First-principles data

Calculations on the recoil ejection of Cl from the surface of surface of amorphous HfO2, initially bare, where 0.8 O per nm² are each replaced by 2 Cl (7.342 eV Cl recoil perpendicular to and away from the surface, site 0.44 Å below the outermost atom, 2 Cl–Hf surface bonds, cell area 1.19 nm², 0 K, one run) with r2SCAN molecular dynamics (remark: the fragment may still share charge with the slab where its flight was stopped; a learned potential made the glass) yield a height gained by the chlorine atom after 74.79 fs of 3.51 Å and a height gained by the chlorine atom after 89.89 fs of 4.02 Å.